* Bi1 Br6 Cs2 In1 [P2₁/c, #14]: HSE06 calculated band gap 1.48 eV